DFT results

| crystal | symmetry | case | method | remark | result |
|---|---|---|---|---|---|
| cubic Ba2ScRuO6 | Fm-3m, cubic | V_O⁰, calculated in a cell of 30 atoms | DFT-HSE06 | not the ground state | theoretical widest DOS gap near the Fermi level EF 0.846 eV; theoretical HOMO-LUMO energy gap ΔEHL 0.000 eV; total magnetic moment per cell 9 μ_B; highest spin moment of any atom 2.467 μ_B |
| tetragonal Fr2AgAuCl6 | I4/mmm, tetragonal | - | DFT-HSE06 | - | cell length a 7.549 Å; length of lattice vector c 11.55 Å; density ρ 4.863 g/cm^3; mean distance to the closest neighbouring atom 2.627 Å; shortest interatomic distance d_min 2.304 Å |
| tetragonal Sc4PtIn3 | P4/mmm, tetragonal | - | DFT-HSE06 | doubtful: it includes the strain energy of another functional's geometry | ΔHf -0.73 eV atom⁻¹ |
| tetragonal HfNb2Mo | P4/mmm, tetragonal | (110) facet, 9.1 Å thick | r²SCAN+SOC | - | density of electronic states g(E) within roughly 0.2 eV on either side of the Fermi level 0.898 states/eV per atom |
| NaAlPb2O6 | R3 | neutral Pb vacancy (site 1 of 2), 40-atom cell | DFT-r2SCAN | - | average outward breathing displacement of the defect's nearest neighbours 0.197 Å; maximum change in position of a host atom 0.321 Å |
| tetragonal RbK2MoSe4 | I-42m, tetragonal | - | DFT-r2SCAN | - | highest spin moment of any atom 0.851 μ_B |
| cubic Rb2NaCrCl6 | Fm-3m, cubic | vanadium on the chromium site, 1-in-4 replacement | vdW-DF-cx | - | total magnetic moment per cell 11 μ_B; highest spin moment of any atom 2.892 μ_B |
| monoclinic Cs2HfCl4Br2 | C2/m, monoclinic | (100) facet, 6.4 Å thick | r²SCAN+SOC | - | ionization potential (IP) 6.23 eV |